Calculated properties

Ba$_4$O$_{12}$Ta$_3$Zr in R$\bar{3}$m
functional: HSE06
density of states N(E) averaged over approximately E$_F$ ± 0.4 eV: 0.153 states/eV per atom

LiSr2RuO6 in I4/m
functional: r²SCAN
volume per atom: 11.9 A^3/atom

Te in P2$_1$2$_1$2$_1$, (010)-oriented surface, d$_{slab}$ = 4.2 Å
functional: r²SCAN
E$_{surf}$: 0.10 J/m2

K$_4$P$_2$Zn in R$\bar{3}$m
functional: revTPSS
theoretical band gap E$_g$: 1.16 eV

BrCl$_2$HRb$_4$ in P2/m
functional: HSE06
theoretical largest spacing between adjacent energy levels near the Fermi level: 4.445 eV
theoretical energy gap between occupied and unoccupied states: 4.445 eV

Ti5Zn4Al in P4/mmm, (110) surface, 4.0 Å film
functional: r²SCAN
density of states N(E) averaged over approximately E$_F$ ± 0.2 eV: 0.585 states/eV per atom
near-E$_F$ spin polarization: -19.68 %
highest spin magnetic moment among all atomic sites: 1.023 μ_B

Ba2SnSiS6 in C2
functional: HSE12+SOC
theoretical band gap E$_g$: 3.44 eV

GdTe$_2$ in P4/nmm, (100)-oriented surface, d$_{slab}$ = 8.8 Å
functional: PBEsol
ionization potential: 4.94 eV

SrLa2AlO in P2/m, B substituting for O, 1 in 6
functional: r²SCAN
density of states N(E) averaged over approximately E$_F$ ± 0.4 eV: 0.542 states/eV per atom

Sc3GeTe2 in C2/c, Si substituting for Ge, 1 in 6
functional: r²SCAN+rVV10
ΔE$_{sub}$: 0.39 eV

CaNaP in F$\bar{4}$3m, (110)-oriented surface, d$_{slab}$ = 4.7 Å
functional: optB88-vdW
E$_{vac}$ − E$_{CBM}$: 2.67 eV

Cr$_2$Hf$_3$N$_5$ in I4/mmm, (110)-oriented surface, d$_{slab}$ = 8.8 Å
functional: PBEsol
E$_{surf}$: 1.43 J/m2

AgBi2SbTe4 in I4/mmm
functional: MACE-MPA-0 (machine-learned potential)
elastic stiffness constant C$_{44}$: 6.71 GPa
maximum zone-centre phonon frequency ω$_{max}$ of the modelled cell: 103.3 cm^-1
Poisson's ratio (Voigt–Reuss–Hill average): 0.341
polycrystalline longitudinal sound velocity: 2.795 km/s
aggregate shear-wave velocity V$_S$: 1.372 km/s
θ$_D$ from elastic constants: 144.3 K

MoTa$_4$ in I4/m
functional: PBEsol
remark: without LO-TO splitting
highest optical phonon frequency at Γ: 205 cm^-1

CuHg2AlSe4 in I-4
functional: r²SCAN
elastic stiffness constant C$_{44}$: 29.07 GPa
Poisson's ratio (Voigt–Reuss–Hill average): 0.343
polycrystalline longitudinal sound velocity: 3.617 km/s
aggregate shear-wave velocity V$_S$: 1.770 km/s
θ$_D$ from elastic constants: 201.7 K

Ga$_2$HfZr$_2$ in P4/mbm
functional: PBEsol
volume per atom: 19.1 A^3/atom

Nb2Co2In in P4/mbm, (100) surface, 7.0 Å film
functional: MS0
remark: doubtful: it includes the strain energy of another functional's geometry
E$_{surf}$: 2.31 J/m2

Ge$_2$SnZr$_5$ in Fmmm, Ga on the Sn site, on 1 of 4 sublattice sites
functional: PBEsol
ΔE$_{sub}$: 0.48 eV

Mn$_2$Si$_2$Y in I4/mmm, (100)-oriented surface, d$_{slab}$ = 3.8 Å
functional: optB86b-vdW
work function Φ: 4.50 eV

Hf$_3$Ti$_2$W in Cmmm
functional: PET-MAD-S 1.6 (machine-learned potential)
remark: doubtful: the cell and its end members may not have kept one structure
enthalpy of mixing ΔH$_{mix}$ from the Cmmm end members Ti$_5$W and Hf$_5$W: 37.75 meV per atom

tetragonal C$_2$Y, Mo on the Y site, on 1 of 16 sublattice sites
functional: PBEsol
density of states N(E) averaged over approximately E$_F$ ± 0.4 eV: 0.257 states/eV per atom

Ga$_2$LaPd$_2$Sc, thin (10$\bar{1}$0)-oriented layer, thickness of about 12 Å, with substitution of the outermost Ga by Zn
functional: HISS
work function Φ: 4.13 eV

CoF$_6$Hf in R$\bar{3}$, neutral O interstitial, 32-atom supercell
functional: HSE06
remark: doubtful
theoretical largest spacing between adjacent energy levels near the Fermi level: 2.779 eV
theoretical energy gap between occupied and unoccupied states: 0.000 eV

BrClK$_6$O$_2$ in Cmmm, neutral Li interstitial, 30-atom supercell
functional: r²SCAN
maximum host-atom displacement: 1.958 Å